crystal  theory  remark  result
one O atom on free-standing graphene with a single C vacancy whose 3 rim atoms are replaced by N  transition-state theory on rev-vdW-DF2 on r2SCAN+rVV10 geometries  not checked against measurements; bonds of the sheet break open; rough, by a factor of ten or more; no tunnelling  log10 k (k in s⁻¹) for crossing the sheet's penetration barrier at 25 °C, starting from the landing site -28.8; log10 k (k in s⁻¹) for crossing the sheet's penetration barrier at 400 °C, starting from the landing site -5.7
single N atom with free-standing graphene containing a 21.8° tilt boundary of 5- and 7-membered rings  transition-state theory on HSE06-D3(BJ) on r2SCAN+rVV10 geometries  not checked against measurements; bonds of the sheet break open; only between two bound sites, not for getting free; leaving the opening costs more; rough, by a factor of ten or more; no tunnelling  log10 k (k in s⁻¹) for crossing the sheet's penetration barrier at 25 °C, starting from the landing site -3.8; log10 k (k in s⁻¹) for crossing the sheet's penetration barrier at 400 °C, starting from the landing site 5.5
single C atom on free-standing 1H-WSe2 (monolayer), two Se vacancies, one per face, at the shortest possible distance  transition-state theory on rev-vdW-DF2 on r2SCAN+rVV10 geometries  not checked against measurements; bonds of the sheet break open; only between two bound sites, not for getting free; rough, by a factor of ten or more; no tunnelling  log10 k (k in s⁻¹) for crossing the sheet's penetration barrier at 25 °C, starting from the landing site 7.2; log10 k (k in s⁻¹) for crossing the sheet's penetration barrier at 400 °C, starting from the landing site 10.5
single F atom on free-standing nanoporous graphene (one hexagon of six C atoms removed, 6 pore-edge atoms substituted by O)  transition-state theory on HSE06-D3(BJ) on r2SCAN+rVV10 geometries  not checked against measurements; an electronic state is unsure; rough, by a factor of ten or more; no tunnelling  log10 k (k in s⁻¹) for crossing the sheet's penetration barrier at 25 °C, starting from the landing site -20.0; log10 k (k in s⁻¹) for crossing the sheet's penetration barrier at 400 °C, starting from the landing site -1.3
H2S/porous graphene (one molecule, free-standing sheet, fused two-ring C10 unit removed, 8 rim atoms with one H each)  transition-state theory on r2SCAN+rVV10  not checked against measurements; a lower path may be missing; rough, by a factor of ten or more; no tunnelling  log10 of the permeation rate per pore in s⁻¹ from the gas at 1 bar and 25 °C -1.9; log₁₀ of the preexponential factor A in s⁻¹ for crossing the membrane, per opening, from gas at 25 °C and 1 bar 4.0; log10 of the permeation rate per pore in s⁻¹ from the gas at 1 bar and 400 °C 2.2; log₁₀ of the preexponential factor A in s⁻¹ for crossing the membrane, per opening, from gas at 400 °C and 1 bar 4.8
one Cl atom on free-standing h-BN monolayer with a V4 pore (one N plus three neighbours removed) whose 6 rim atoms each bond one H  transition-state theory on rev-vdW-DF2 on r2SCAN+rVV10 geometries  not checked against measurements; the atom probably desorbs more easily than it passes; rough, by a factor of ten or more; no tunnelling  log10 k (k in s⁻¹) for crossing the sheet's penetration barrier at 25 °C, starting from the landing site -8.1; log10 k (k in s⁻¹) for crossing the sheet's penetration barrier at 400 °C, starting from the landing site 2.9
one HF molecule on a free-standing h-BN sheet one atomic layer thick with a hole made by removing one N atom and its three nearest neighbours, its 6 edge atoms each bearing a single H  transition-state theory on rev-vdW-DF2 on r2SCAN+rVV10 geometries  not checked against measurements; rough, by a factor of ten or more; no tunnelling  log10 of the permeation rate per pore in s⁻¹ from the gas at 1 bar and 25 °C 2.2; log10 of the permeation rate per pore in s⁻¹ from the gas at 1 bar and 400 °C 3.7
one Si atom on free-standing graphene with a four-atom hole (one C and its three neighbours)  transition-state theory on rev-vdW-DF2 on r2SCAN+rVV10 geometries  not checked against measurements; bonds of the sheet break open; only between two bound sites, not for getting free; leaving the opening costs more; rough, by a factor of ten or more; no tunnelling  log10 k (k in s⁻¹) for crossing the sheet's penetration barrier at 25 °C, starting from the landing site -3.4; log10 k (k in s⁻¹) for crossing the sheet's penetration barrier at 400 °C, starting from the landing site 5.5
one F atom on free-standing monolayer h-BN with a single B vacancy whose 3 rim atoms are replaced by O  transition-state theory on r2SCAN+rVV10  not checked against measurements; bonds of the sheet break open; rough, by a factor of ten or more; no tunnelling  log10 k (k in s⁻¹) for crossing the sheet's penetration barrier at 25 °C, starting from the landing site -17.3; log10 k₀ (s⁻¹) for barrier crossing through the sheet from the landing site at 25 °C 12.6; log10 k (k in s⁻¹) for crossing the sheet's penetration barrier at 400 °C, starting from the landing site -0.6; log10 k₀ (s⁻¹) for barrier crossing through the sheet from the landing site at 400 °C 12.6
single C atom on a freestanding 1H-MoS2 monolayer with one S vacancy in the top surface  transition-state theory on rev-vdW-DF2 on r2SCAN+rVV10 geometries  not checked against measurements; bonds of the sheet break open; new bonds form within the sheet; a lower site may be missing; only between two bound sites, not for getting free; rough, by a factor of ten or more; no tunnelling  decadic log of the permeation rate constant (s⁻¹) from the landing site, approach from above, 25 °C -59.9; decadic log of the permeation rate constant (s⁻¹) from the landing site, approach from above, 400 °C -19.2